{"compound": "PbHfO3", "space_group": "R-3", "system": "(11-20) surface, 11.3 Å film", "method": "PBEsol", "electron affinity [eV]": 2.65}
{"compound": "Li₃Ba₂TaN₄ (001) surface", "space_group": "#15", "system": "t_film = 9.6 Å", "method": "r²SCAN", "electron affinity [eV]": 0.73}
{"compound": "HgGa₄Sb₄Te (112̄0) surface", "space_group": "#160", "system": "t_film = 8.7 Å", "method": "optPBE-vdW", "electron affinity [eV]": 4.25}
{"compound": "CdZn₄Se₂Te₃ (112̄0) surface", "space_group": "#160", "system": "t_film = 4.2 Å", "method": "r²SCAN", "electron affinity [eV]": 3.04}